Simulation summary

At the rev-vdW-DF2 level, H2O* on CO-precovered Rh(111), 9.9 CO nm⁻² (periodic surface cell of 1.01 square nanometres) shows a shortest O–Rh bond length between adsorbate and surface of 2.23 Å and a d_O–H of the adsorbed species of 0.98 Å.